{"formula": "ZnNiP", "sg": "#139", "xc": "DFT-LDA", "E_form [eV per atom]": -0.41}
{"formula": "CuIn2SbSe2", "sg": "#119", "xc": "PBEsol+SOC", "remark": "doubtful: it includes the strain energy of another functional's geometry", "E_form [eV per atom]": -0.24}
{"formula": "ordered Cu2SiS2Te0.5Se0.5", "sg": "#8", "xc": "SevenNet-0 (machine-learned potential)", "E_form [eV per atom]": -0.35}
{"formula": "AgGaP2S6", "sg": "#5", "xc": "r2SCAN+D3(BJ)", "E_form [eV per atom]": -0.47}
{"formula": "Rh3Sn", "sg": "#194", "xc": "rev-vdW-DF2", "remark": "doubtful: it includes the strain energy of another functional's geometry", "E_form [eV per atom]": -0.09}
{"formula": "Cd4HgSeTe4", "sg": "R3m", "xc": "PBEsol+D3(BJ)", "remark": "doubtful: it includes the strain energy of another functional's geometry", "E_form [eV per atom]": -0.24}
{"formula": "FeAu3", "sg": "#139", "xc": "HSE", "E_form [eV per atom]": -0.07}
{"formula": "Cd3Zn2Se2Te3", "sg": "Imm2", "xc": "GGA-PBEsol", "E_form [eV per atom]": -0.45}
{"formula": "Zr2N2O", "sg": "#139", "xc": "WC", "E_form [eV per atom]": -2.38}
{"formula": "Rb2BaThSe4", "sg": "#10", "xc": "r2SCAN+D3(BJ)-ATM+SOC", "E_form [eV per atom]": -1.97}
{"formula": "MgIn3O", "sg": "Pm-3m", "xc": "r²SCAN", "E_form [eV per atom]": -0.23}
{"formula": "Li2GeTe3", "sg": "#44", "xc": "PET-OMAD-S (machine-learned potential)", "E_form [eV per atom]": -0.46}
{"formula": "Na2ScAsS4", "sg": "P2/m", "xc": "GGA-PBEsol", "E_form [eV per atom]": -1.19}
{"formula": "WNi3Ga2", "sg": "#123", "xc": "r2SCAN-L", "E_form [eV per atom]": -0.20}
{"formula": "SrSn3Te3Se", "sg": "Amm2", "xc": "MS-PBEl", "E_form [eV per atom]": -0.64}
{"formula": "MgNaN", "sg": "#40", "xc": "vdW-DF3-opt1", "E_form [eV per atom]": -0.09}
{"formula": "Mg2AuSn", "sg": "#123", "xc": "HSE", "E_form [eV per atom]": -0.34}
{"formula": "Sr2TaNO3", "sg": "#63", "xc": "SCAN", "remark": "doubtful: it includes the strain energy of another functional's geometry", "E_form [eV per atom]": -2.83}
{"formula": "SnPbBe2SeTe3", "sg": "Pm", "xc": "BEEF-vdW", "E_form [eV per atom]": -0.27}
{"formula": "MoGeP", "sg": "#129", "xc": "vdW-DF-cx", "remark": "doubtful: it includes the strain energy of another functional's geometry", "E_form [eV per atom]": -0.10}
{"formula": "Ba3SrAu2O4Cl2", "sg": "Cm", "xc": "SevenNet-l3i5 (machine-learned potential)", "E_form [eV per atom]": -2.08}
{"formula": "Ti4MoCu3", "sg": "#99", "xc": "r²SCAN", "E_form [eV per atom]": 0.01}
{"formula": "TiTaMoAl", "sg": "F-43m", "xc": "DFT-LDA", "E_form [eV per atom]": -0.21}
{"formula": "Co2CuAl5", "sg": "Pm", "xc": "MACE-MPA-0 (machine-learned potential)", "E_form [eV per atom]": -0.27}
{"formula": "NbCoSi", "sg": "#189", "xc": "r²SCAN", "E_form [eV per atom]": -0.58}
{"formula": "N2H8AtCl", "sg": "#216", "xc": "rVV10", "E_form [eV per atom]": -0.53}
{"formula": "NaInSTe", "sg": "Cc", "xc": "HSE", "remark": "doubtful: it includes the strain energy of another functional's geometry", "E_form [eV per atom]": -0.85}
{"formula": "ordered GeSe0.75S0.25", "sg": "#6", "xc": "rVV10", "E_form [eV per atom]": -0.30}
{"formula": "MoNb3C2N2", "sg": "#123", "xc": "r²SCAN", "E_form [eV per atom]": -0.70}
{"formula": "FePtRhGe", "sg": "#216", "xc": "r²SCAN", "E_form [eV per atom]": -0.21}
{"formula": "In4Bi", "sg": "#164", "xc": "r2SCAN+SOC", "E_form [eV per atom]": 0.06}
{"formula": "Cu6In2N", "sg": "Fm-3m", "xc": "SOGGA", "E_form [eV per atom]": 0.17}